Simulation summary

With r2SCAN+rVV10, we obtain for a parallel bilayer of BN with its upper layer shifted 5/12 of the cell's long diagonal from Ab Ab stacking (at +2% biaxial strain, sites lettered from the bottom, anions in capitals, Ab Bc is at 1/3) (remark: not checked against measurements) an energy relative to Ab Bc stacking of 2.72 meV per unit cell, a van der Waals gap (distance between facing atomic planes) of 3.318 Å and an out-of-plane potential difference (top minus bottom, in vacuum) of 86.7 mV.